Crystal	Symmetry	System	Functional	Remark	Result
CdAl2SnO6	R3, rhombohedral	neutral point defect Al_Sn, 40-atom cell, from the pure elements	TPSS	doubtful: it includes the strain energy of another functional's geometry	energy of formation -1.23 eV
chalcopyrite CuGaTe2	I-42d	Cr substituting for Cu, 1 in 10	PBEsol+DMFT	-	largest lasting magnetic moment of any d shell in the paramagnetic regime 4.685 Bohr magnetons; largest instantaneous d-shell magnetic moment 4.721 Bohr magnetons
NbIrB3	Cmcm	(001) surface, 9.5 Å film	DFT-r2SCAN	-	average nearest-neighbour interatomic distance 2.003 Å; vertical distance between the film's topmost and bottommost nuclei 8.098 Å; minimum distance between any two atoms 1.739 Å
Cu10Hg4AlGa	Cmmm, orthorhombic	-	mBEEF	-	electronic density of states near the Fermi level (within about 0.4 eV) 0.234 states/eV per atom